| Crystal | Symmetry | Case | Functional | Result |
|---|---|---|---|---|
| hexagonal BaSrSb2 | P-62m, No. 189 | - | DFT-HSE06 | calculated electronic band gap 0.62 eV |
| Sb3TeS6 | P21/m | 121Sb Mössbauer spectrum | r2SCAN+rVV10 | site-averaged isomer shift δIS (rel. to InSb) -6.62 mm/s |